Simulation summary

AlInSb₂ (#115), uniaxial [100] strain of +0.5% by PBE+D3(BJ) → lowest optical phonon at the zone centre (negative if imaginary) 47.64 cm⁻¹
GeSi7 (Cmm2), at 1.5 GPa by Tersoff (force field) → lowest optical phonon at the zone centre (negative if imaginary) 128.4 cm⁻¹
MnI2, sheet by MACE-MPA-0 (machine-learned potential) → lowest optical phonon at the zone centre (negative if imaginary) 56.30 cm⁻¹
O₆Pb₂SnZr (#123) by MACE-MPA-0 (machine-learned potential) → lowest optical phonon at the zone centre (negative if imaginary) -124.2 cm⁻¹
Be₃O₄Zn (#121), (001) plane strained biaxially by +1.5% by PBEsol → lowest optical phonon at the zone centre (negative if imaginary) 246.2 cm⁻¹, mean electronic relative permittivity 3.492, long-wavelength refractive index (mean over directions) 1.869, birefringence (extraordinary less ordinary index) -0.008
hcp iridium (#194), pressurized to 15 GPa by LDA → lowest optical phonon at the zone centre (negative if imaginary) 138.0 cm⁻¹
CNTa₄ (#147) by PET-MAD-S 1.6 (machine-learned potential) → lowest optical phonon at the zone centre (negative if imaginary) 81.03 cm⁻¹
NiAs-type nickel bismuthide, +2% strain along [0001], no Poisson relaxation by r²SCAN → lowest optical phonon at the zone centre (negative if imaginary) 89.25 cm⁻¹
Ge₂Si (#44) by PET-MAD-S 1.6 (machine-learned potential) → lowest optical phonon at the zone centre (negative if imaginary) 91.05 cm⁻¹
W2Cu (Fm-3m) by PET-OMat-S (machine-learned potential) → lowest optical phonon at the zone centre (negative if imaginary) 113.9 cm⁻¹
Mo6SbSe8 (R-3) by GFN1-xTB (tight binding) → lowest optical phonon at the zone centre (negative if imaginary) 66.24 cm⁻¹
Ti4WC2N3 (R3m) by PET-MAD-S 1.6 (machine-learned potential) → lowest optical phonon at the zone centre (negative if imaginary) 76.12 cm⁻¹
tantalum nitride (TaN) (#186), pressurized to 8 GPa by CHGNet 0.3.0 (machine-learned potential) (remark: doubtful: it relaxed to a cell whose proportions differ from the given one's by over 8%) → lowest optical phonon at the zone centre (negative if imaginary) 57.93 cm⁻¹
LaRh₃Si₂ (#191) by PBEsol → lowest optical phonon at the zone centre (negative if imaginary) 61.26 cm⁻¹
ScCu2GaO4 (C2/m) by SevenNet-0+D3(BJ) (machine-learned potential) → lowest optical phonon at the zone centre (negative if imaginary) 83.98 cm⁻¹
Al₅BN₃P₃ (#8) by MACE-MPA-0 (machine-learned potential) → lowest optical phonon at the zone centre (negative if imaginary) -395.1 cm⁻¹